an extra Rh atom in hydrogenated amorphous silicon nitride (SiN:H) with 20% H, Fermi level at mid-gap by HSE06 on r2SCAN geometries (remark: not checked against measurements; the glass is a bond-switching model; no lower charge was tried) -> most stable charge state -1 e
isolated B⁰–Co⁰ atom pair, pair energy minus the sum of the isolated-atom energies, lowest state found by scalar-relativistic PBE0 (remark: not checked against measurements) -> interaction energy (0.1 Å apart) 9642.1 eV, interaction energy (0.125 Å apart) 6726.7 eV, interaction energy (0.15 Å apart) 4907.7 eV, interaction energy (0.2 Å apart) 2814.6 eV, interaction energy (0.25 Å apart) 1727.9 eV, interaction energy (0.3 Å apart) 1124.1 eV
hydrogen interstitial (H_i) in a-In-Ga-Zn-O with In:Ga:Zn = 1:3:2, N = 168 atoms, sample 6, EF − E_CBM = 0, with respect to ½H2 by HSE06 (relaxed in HSE06) (remark: a learned potential made the glass; not checked against measurements) -> formation energy at the most stable site (charge +1) -0.46 eV, formation energy at the most stable site (charge -1, counting only the hydride at -1) 0.39 eV, formation energy at the most stable site (charge -1, as a hydroxyl beside two trapped electrons) 0.07 eV
ordered Hf0.5Zr0.5O2 (space group Pc), oxygen divacancy (V_{O}–V_{O}), polar orthorhombic phase, Hf and Zr in alternate (001) planes, charge -1, spin 1/2, on the O site with 2 Hf and 2 Zr at a mean 2.19 Å and the O site with 2 Hf and 2 Zr at a mean 2.19 Å, about C1 symmetry by r2SCAN on HSE06 geometries (remark: this charge is never the stable one) -> net spin on all the Hf atoms 0.24 electrons, net spin on all the O atoms 0.26 electrons, net spin on all the Zr atoms 0.50 electrons
InAs (space group F-43m), Tl on In's site at the coherent twin boundary on (111), a rotation twin, charge 0 by PBEsol on r2SCAN geometries (remark: not checked against measurements) -> segregation energy (on the site nearest the fault plane, negative if bound) -0.003 eV
gas-phase electron-impact dissociative ionization Sn(O2CH) + e⁻ → O2CH⁺ (rearranged) + Sn + 2e⁻ by r2SCAN-D4//ωB97X-D3(BJ) (remark: not checked against measurements; an atom's spin-orbit lowering may be too small) -> thermochemical threshold energy at 0 K 11.75 eV
gas-phase DEA pathway from SiF3(SH) to the fragment anion SH⁻ and its neutral counterpart SiF3 by B2GP-PLYP-D3(BJ)//ωB97X-D3(BJ) (remark: not checked against measurements) -> thermochemical threshold energy at 0 K 1.87 eV
InGaZnO4 (amorphous), In atom (with a share of the trapped electrons; neighbours O at 2.13, 2.20, 2.29 and 2.33 Å; nearest metal Zn at 2.66 Å; 1.62 Å from the defect) at an O vacancy (charge 0; the missing O was bonded to 1 In, 2 Ga and 1 Zn; nearest metals In at 1.6 Å, Zn at 2.0 Å, Ga at 2.3 Å, Ga at 2.5 Å and Ga at 2.8 Å) by r2SCAN (remark: a learned potential made the glass) -> gain of s electrons in the atom's sphere (relative to the same atom without the defect) 0.17
bare C54-TiSi2(001), C atom (bonded to 3 H and Ga) of intact adsorbed GaMe3, coverage 0.64 per nm² by r2SCAN ΔSCF on r2SCAN+rVV10 geometries (remark: its lab check passed, but had no case like this; the thin slab distorts; the surface is metastable, as it has a lower form; at best metastable, as a reacted form is lower) -> core-level C 1s binding energy (from the Fermi level, calibrated to one measured line) 283.55 eV
HF attack on a GaCl2(H2O)-PH2 cluster representing GaP with Ga–P bond rupture in aqueous medium, 3 extra explicit H2O, [etchant] = 1 M, incoming ligand coordinates to the metal first by ωB97M-V/SMD//B3LYP-D4 (remark: this method missed its lab check; the metal has fewer neighbors than in many solids, so may react far more easily than its film; the metal may hold too few waters; ωB97M-V's barriers on metals are below measured ones) -> gas-phase electronic part of the Gibbs energy barrier at 25 °C -53.6 kJ/mol, continuum solvation part of the Gibbs energy barrier at 25 °C 46.8 kJ/mol, zero-point part of the Gibbs energy barrier at 25 °C -1.0 kJ/mol, thermal enthalpy part of the Gibbs energy barrier at 25 °C -0.6 kJ/mol, entropic (-TΔS) part of the Gibbs energy barrier at 25 °C 53.8 kJ/mol
gas-phase dissociative ionization e⁻ + InH2(hmds) → InH2⁺ + hmds + 2 e⁻, hmds: bis(trimethylsilyl)amido by r2SCAN-D4//ωB97X-D3(BJ) (remark: not checked against measurements) -> thermochemical threshold energy at 0 K 10.05 eV
Cl at the coincidence-site interface formed by Ir(111) and wurtzite-type AlN(000-1) with N termination, 0.77 nm² of interface per solute atom, surface cell ratio 4:3, relative rotation 30°, residual AlN strain 1% / 1% by r2SCAN (remark: this method missed its lab check; an idealized interface, with no sites tried inside the AlN) -> Rice-Wang change in the work of separation per solute atom (negative if embrittling) (solute on the Ir fracture surface) -4.18 eV, change in the work of separation per area (solute on the Ir fracture surface) -0.87 J/m²
amorphous InGaZnO_x (In/Ga/Zn molar ratio 1/1/2), O atom (bonded to 1 In, 1 Ga and 2 Zn; to 1 In and 3 Zn without the defect; 3.96 Å from the defect) at an O vacancy (charge +2; the missing O was bonded to 2 Ga and 1 Zn; nearest metals Ga at 1.7 Å, Zn at 1.9 Å, Ga at 1.9 Å, Zn at 3.3 Å and In at 3.3 Å) by HSE06 on r2SCAN geometries (remark: such values missed their lab check; a learned potential made the glass; the structure isn't a minimum in HSE06; includes a lasting rearrangement of the glass) -> quadrupole coupling C_Q of ¹⁷O 1.91 MHz
carbon (space group Fd-3m), Zn substitutional, charge -2, atom: C with 3 C at 1.49 Å and 1 Zn at 1.79 Å, 1.8 Å from the defect by HSE06 ΔSCF on r2SCAN geometries (remark: such values missed their lab check) -> core-level C 1s binding-energy shift (relative to the perfect crystal) -4.35 eV
bare m-HfO2(-111) surface, one impact of a neutral 5 eV Cl atom, incident along the normal, aimed at a point 0.1 Å from the highest Hf atom, on a line that passes 1.69 Å from O at the top and 0.10 Å from Hf 0.9 Å below the top, slab at 0 K, depths below the host's highest atom, negative above it by r2SCAN molecular dynamics (remark: one trajectory, not a mean) -> depth of the projectile (at 72.9 fs) -1.51 Å, depth of the projectile (at 90.2 fs) -2.13 Å, depth of the projectile (at 109.6 fs) -2.74 Å
amorphous InGaZnO_x (In/Ga/Zn molar ratio 3/1/2), In atom (with a share of the trapped electrons; neighbours O at 2.23, 2.34, 2.36 and 2.60 Å; nearest metal In at 3.09 Å; 1.5 Å from the defect) at an O vacancy holding one H (charge -1; as H on metal; the missing O was bonded to 3 In; nearest metals In at 1.5 Å, In at 2.2 Å, Ga at 2.5 Å, In at 2.7 Å and In at 3.5 Å) by r2SCAN (remark: a learned potential made the glass; it may ionize in a larger cell; metals trap two of the electrons, and in HSE06 such forms are almost never as stable as charge +1; includes a lasting rearrangement of the glass) -> gain of s electrons in the atom's sphere (relative to the same atom without the defect) 0.23
(0001) surface of β-Si3N4 covered with NH2 (6.0 nm⁻²) and NH (6.0 nm⁻²), reaction N-H* + SiH2(NEt2)2 → N-SiH(NEt2)2* + H2 (first ligand exchange), cell area 1.50 nm² by HSE06-D3(BJ)//r2SCAN+rVV10 -> lowest unoccupied level of the slab (after the step, with any gaseous product gone, relative to vacuum) -0.78 eV
aqueous cleavage of the Zn-O bond of Zn(OH)(H2O)2-OSn(OH)3 (a cluster model of an oxide of In, Ga, Zn or Sn, such as IGZO or ITO) by HF with H3O⁺, with 3 extra waters treated explicitly, 1 mol L⁻¹ preassembled etchant, metal first coordinates the incoming group by r2SCAN-D4/SMD//B3LYP-D4 (remark: this method missed its lab check; includes the metal's uptake of water; the metal may hold too few waters; forms with a further bridge, which can be much lower, were left out) -> Gibbs energy of the reactant complex relative to the separated reactants (25 °C) -118.3 kJ/mol, Gibbs energy of the first transition state relative to the separated reactants (Zn-F forms, 25 °C) -112.4 kJ/mol, Gibbs energy of the first intermediate relative to the separated reactants (with the bond whole and a new group other than water on the metal, 25 °C) -132.7 kJ/mol, Gibbs energy of the second transition state relative to the separated reactants (H transfer, 25 °C) -112.6 kJ/mol, Gibbs energy of the second intermediate relative to the separated reactants (with the bond whole and a new group other than water on the metal, 25 °C) -122.6 kJ/mol, Gibbs energy of the product complex relative to the separated reactants (25 °C) -108.9 kJ/mol
OH-bearing a-Al2O3 + 0.9 HCl(ads)/nm² in a rearranged geometry, 1.11 nm² supercell by r2SCAN+rVV10 (remark: a rebuilt layer, which a real surface needn't reach; from a provisional projection; one patch of a glass that a learned potential made) -> mean Cl-Al ICOHP (added Cl bonded to 1 Al) -6.68 eV, mean Cl-Al bond order ICOBI (added Cl bonded to 1 Al) 0.75
the aqueous cleavage of the Si-Sn bond of SiF3-SnH3 (a cluster model of SiGeSn) by HF2⁻, 3 further explicit waters, etchant at 1 mol/L, associative path by ωB97M-V/C-PCM//B3LYP-D4 (remark: this method missed its lab check; no saddle was found, so a constrained structure stands in for it) -> Gibbs energy of the first transition state relative to the separated reactants (Si-F forms, 25 °C) 30.0 kJ/mol
SiH4 on Si(110) terminated by one H atom per surface Si atom, intact molecule, surface coverage 0.80 nm^-2 by r2SCAN+rVV10 -> deformation energy of the surface 0.00 eV, deformation energy of the adsorbate 0.00 eV, interaction energy of the deformed adsorbate and surface -0.15 eV, nonlocal dispersion term of the adsorption energy -0.10 eV, zero-point energy change on adsorption 0.03 eV, highest harmonic wavenumber of the adsorbate 2238 cm-1
Ti (space group P63/mmc), Os on Ti's site at the prismatic ⟨a⟩ edge dislocation, Burgers vector 1/3⟨11-20⟩, line along [0001], glide plane (1-100), one defect per 9.2 Å of line by PBEsol -> distance from Os to its nearest atom (in the bulk) 2.58 Å, Löwdin charge of Os (in the bulk) -0.09 e
the reaction Ti(NH)F2* → TiF2* + NH* on N/Ti-terminated TiN(100) by optB88-vdW//rev-vdW-DF2 (remark: the same calculation in rev-vdW-DF2 missed its lab check; the barrier may be too low, as DFT didn't follow the whole path) -> activation barrier from the adsorbed reactant 2.40 eV
Ge(100)-(2×1) surface made up of H–Ge–Ge–OH dimers with all OH groups on one side of the row, band of the Hf-N stretch of N bonded to two C and Hf (mixed with the skeletal bend at CH2 bonded to C and N; the 3rd highest in wavenumber of 3 such; one mode per cell) at the reacting site after the step O-H* + Hf(NEtMe)4 → O-Hf(NEtMe)3* + HNEtMe, 1.3 nm² surface cell by rev-vdW-DF2 (remark: the product may have lower forms) -> mean length of the stretching bonds 2.095 Å